Within ωB97M-V/SMD//B3LYP-D4, the attack of H3PO4(aq) that breaks the Si–N bond of Si(NH2)2(OH)-NH2 (a cluster representing silicon nitride) (3 additional explicit water molecules, 1 M etchant, associative mechanism) (remark: this method missed its lab check; the change with temperature is unreliable; ωB97M-V's Si-N barriers are far below those from measured etch rates) is found to have a Gibbs free energy barrier at 80 °C (largest rise from the reactants or any preceding minimum) of 41.5 kJ mol⁻¹, a common logarithm of the transition-state theory (TST) rate per bond per second in 1 molar etchant at 80 °C of 6.7, a Gibbs free energy barrier at 160 °C (largest rise from the reactants or any preceding minimum) of 40.4 kJ mol⁻¹ and a common logarithm of the transition-state theory (TST) rate per bond per second in 1 molar etchant at 160 °C of 8.1.
Within r²SCAN+rVV10//rev-vdW-DF2, SiH2CH3* on Cu(111) (remark: the same calculation in rev-vdW-DF2 missed its lab check) is found to have an E_f [CH4(g)/SiH4(g)/H2(g) reference] of -0.66 eV.
Within r²SCAN+rVV10, the reaction Si-O + H2O → Si-OH + H-O of one molecule with one Si-O bond in organosilicate glass (SiCOH) with one methyl group to three Si (modelled as Si30C10O55H30) (at one 1.62 Å bond picked for a low transition state, with the attacked Si bonded to 4 O, and the leaving O to 2 Si at an angle of 122° to the bond, before the molecule comes) (remark: the glass is a bond-switching model) is found to have a Bader charge on Si at the site of attack of 3.26 e and an atoms-in-molecules (AIM) net charge of the leaving oxygen of -1.63 e.
Within dielectric-dependent range-separated hybrid r²SCAN, isolated silver adatom on an unsupported 2H-WS2 monolayer (remark: a charge is only barely stable; such values missed their lab check) is found to have a transition level ε(−1/0) measured from the VBM of 2.87 eV, a transition level ε(−1/0) measured down from the CBM of 0.06 eV and a (0/-1) charge transition level relative to the vacuum level of -3.56 eV.